- Ni8Ge2As in Immm, orthorhombic: DFT-r2SCAN colour CIELAB (L*) 79, colour CIELAB (a*) 2, colour CIELAB (b*) 9, colour CIELAB (C*) 9
- La3Ag4Ga2 in C2/m, monoclinic: DFT-r2SCAN mean Bader charge (La) 1.48 e, mean Bader charge (Ag) -0.81 e, mean Bader charge (Ga) -0.60 e
- K3TbY2S6 in C2/m, monoclinic: r2SCAN+rVV10 hole mass (along b) 0.65 m_e, hole mass (along a) 0.66 m_e, hole mass (normal to the ab plane) 3.7 m_e
- Mg3Ag2Au in P-3m1: DFT-r2SCAN states at the Fermi level 0.26 per eV per atom
- Sm2SnS5 in Pbam, orthorhombic: DFT-r2SCAN electrons per atom (filled shells, Sm 5d) 1.8, electrons per atom (filled shells, Sn 5s) 1.2, band centre from the valence band top (filled shells, Sn 5s) -8.19 eV, electrons per atom (filled shells, Sn 5p) 1.9, electrons per atom (filled shells, S 3p) 4.7, band centre from the valence band top (filled shells, S 3p) -2.59 eV
- SrIrZn3 in P4/nmm, tetragonal: DFT-r2SCAN resistivity times mean free path along worst axis 20.7 ×10⁻¹⁶ Ω m²
- Sc3Mn2PdGe3 in Amm2, orthorhombic: DFT-r2SCAN resistivity times mean free path along worst axis 174 ×10⁻¹⁶ Ω m²
- LaAu11Sn in C2/m, monoclinic: DFT-r2SCAN mean interband ε2 from 800 to 2500 nm 56